Computed values

| compound | space group | case | theory | remark | result |
|---|---|---|---|---|---|
| tungsten trioxide (WO3) | No. 14 | Cd_{W} | r²SCAN | - | Cd site-projected magnetic moment inside the PAW augmentation sphere, defect charge +4 0.01 Bohr magnetons; Cd site-projected magnetic moment inside the PAW augmentation sphere, defect charge +3 0.00 Bohr magnetons; Cd site-projected magnetic moment inside the PAW augmentation sphere, defect charge +1 0.02 Bohr magnetons |
| amorphous Ga-Zn-O with Ga:Zn = 1:2 | - | O atom (bonded to 2 Ga and 1 Zn at 1.83 to 2.03 Å) (the lower in coupling of 2 such), defect-free, quenched sample 6 | r²SCAN | such values missed their lab check; a learned potential made the glass | ¹⁷O quadrupolar coupling constant C_Q 5.73 MHz; η (EFG) 0.41 |
| HF-containing peracetic acid (aq) oxidation of the Ge-Si bond of Ge(SiH3)2(OH)-SiH3 (SiGe cluster model) | - | 3 further explicit waters, etchant at 1 mol/L, its parts already together, one-step oxidation | PBE0-D3(BJ)/SMD//B3LYP-D4 | this method missed its lab check; the change with temperature is unreliable; ωB97M-V's barriers for Ge and SiGe are far above those from measured etch rates | base-10 logarithm of the per-bond Eyring rate in s⁻¹ at 80 °C and a pre-associated etchant concentration of 1 mol L⁻¹ 1.8 |
| α-cristobalite SiO2(101) surface with 4.9 single silanol groups per nm² | - | band of the Hf-N stretch of NH bonded to Hf and N (mixed with the motion of the slab's own bonds; one mode per cell) at the reacting site after the step O-HfCl3* + Me2NNH2 → O-HfCl2(NHNMe2)* + HCl (earlier: HfCl4 binds at O-H and loses Cl as HCl), 1.6 nm² cell | r2SCAN+rVV10 | the product may have lower forms; less sure, as it couples to atoms that were held | contribution of the assigned motion to the band 49 % |
| amorphous In-Ga-O with In:Ga = 1:2 | - | O atom (bonded to 3 In and 1 Ga; to 2 In and 1 Ga without the defect; 2.75 Å from the defect) at interstitial H (charge -1; as H on metal; nearest metals Ga at 1.7 Å, In at 1.9 Å, Ga at 3.0 Å, Ga at 3.3 Å and In at 3.3 Å) | HSE06 on r2SCAN geometries | such values missed their lab check; a learned potential made the glass; usually not the lowest form at this charge; the sign means little, as η is near 1 | ¹⁷O quadrupolar coupling constant C_Q 5.18 MHz |
| ordered Ga0.875Al0.125As | No. 216 | Sr_{Al}, an ordered alloy | DD-RSH-CAM | this charge state isn't settled | distance between Sr and its nearest neighbor As in the +1 charge state 2.82 Å; off-center distance of the Sr dopant, charge state +1 1.07 Å |
| periclase (magnesium oxide) | - | Li_{Mg}-Al_{Mg} associate, charge 0, atom: Al with 6 O at 1.93 to 2.02 Å, part of the defect | HSE06 ΔSCF on r2SCAN geometries | such values missed their lab check, which had only other elements | Al 2p core-level shift with respect to Al_Mg in the +1 charge state -0.42 eV |
| InGaZnO4 (R3m) with [Sr_Zn] = 7.7×10²⁰ cm⁻³ (6.25% of all Zn sites) | - | crystal with Ga and Zn in separate layers, periodic array of neutral dopants, at the undoped r2SCAN lattice, site symmetry m, no spin-orbit coupling | LAK on r2SCAN geometries | not checked against measurements | VBM shift upon doping, with host-core alignment -0.035 eV; spectral weight retained by the valence band edge 90 %; Sr contribution to the valence band maximum 0.3 %; CBM energy of the doped crystal relative to the pristine CBM, after alignment at the host cores 0.050 eV; unfolded spectral weight of the conduction band minimum 97 %; Sr-projected weight of the conduction-band edge 0.3 % |
| m-ZrO2(-111) fluorinated to 18.0 F per nm² | - | reaction ZrCl3* + F* + SiCl4(g) → ZrCl4* + SiFCl3(g) at a top Zr atom (originally bonded to 6 F; already out on the surface, 6.4 Å from its lattice site), in a rebuilt form of the surface, 1.33 nm² cell | HSE06-D3(BJ)//r2SCAN+rVV10 | not checked against measurements; a state may be metastable; the surface has many rebuilt forms, and lower ones may exist; the surface is metastable, as it has a lower form | reaction energy ΔE for taking up the ligand -0.07 eV |
| silicon-I | - | Se_{Si}-Sb_{Si} associate, in its lowest form at each charge | HSE06 | a charge isn't stable at this strain | formation energy relative to the unstrained crystal at +2% biaxial strain in the (001) plane, most stable orientation, defect charge 0 -305 meV |
| the reaction Ru(chd)(CO)3* → Ru(chd)(CO)2* + CO* on Ru(10-15) precovered with 1.2 chd per nm² | - | 1.69 nm² cell, chd: 1,3-cyclohexadiene | harmonic transition-state theory on rev-vdW-DF2 | this method missed its lab check on clean surfaces' barriers; an adsorbed state may be short-lived; may be too fast, as any rise to the separated fragments isn't counted | log10 k_fwd (s⁻¹) at 200 °C 10.5; log10 k_fwd (s⁻¹) at 300 °C 10.7; log10 k_fwd (s⁻¹) at 400 °C 10.8 |
| BBrI2 + HI → BI3 + HBr protolysis transition state in the gas phase | - | singlet path | ωB97X-D3(BJ) | - | r(B–Br) for the bond being broken 2.12 Å; Mayer bond order (MBO) of the B–Br bond being broken 0.87; r(H–I) for the bond being broken 1.86 Å; Mayer bond order (MBO) of the H–I bond being broken 0.53; incipient B–I bond distance 2.32 Å; B–I Mayer bond order (forming bond) 0.85 |
| bare monoclinic HfO2(001) | - | C atom (in C3H10NSi; bonded to 3 H and Si; one of 3 alike) of reacted SiMe3(NHSiMe3) (split into C3H10NSi (on Hf) and C3H9Si (on O)), coverage 0.95 per nm² | HSE06 ΔSCF on r2SCAN+rVV10 geometries | not checked against measurements; the surface is metastable, as it has a lower form; other products may be lower | core-level C 1s binding-energy shift (relative to C bonded to 3 H and Si in gaseous SiMe3(NHSiMe3)) -0.51 eV |
| tantalum nitride (TaN) | No. 187 | Pd_{i} diffusion | PBEsol on r2SCAN geometries | not checked against measurements | migration barrier within the (001) plane 2.12 eV; E_m (3D), upper bound 3.85 eV; dissolution energy of Pd at the rate-limiting saddle point (reference: bulk palladium) 14.10 eV; energy cost of the true interstitial over the most stable form, where it replaces a host atom on its site 0.03 eV; migration barrier for purely interstitial diffusion, without occupying a host lattice site 2.77 eV |
| amorphous SnO2 | - | reaction Sn-O + NH3 → Sn-NH2 + H-O of one molecule with one Sn-O bond, at one 2.06 Å bond picked as typical, with the attacked Sn bonded to 5 O, and the leaving O to 3 Sn at angles of 119° and 131° to the bond | r2SCAN+rVV10 | not checked against measurements; a learned potential made the glass; other bonds change too; the search is unsure in glasses with a metal | initial-state energy (molecule next to the bond) referenced to the free gas and the bare glass 1.91 eV |
| Zr adatom on a free-standing h-BN monolayer with a 21.8° 5-7 grain boundary with N-N bonds | - | - | RPBE on r2SCAN+rVV10 geometries | the same calculation in r2SCAN+rVV10 missed its lab check | E_b at the lowest-energy site, relative to the free atom (positive = bound) 4.35 eV; energy relative to an adatom on the pristine sheet at its deepest site -3.89 eV |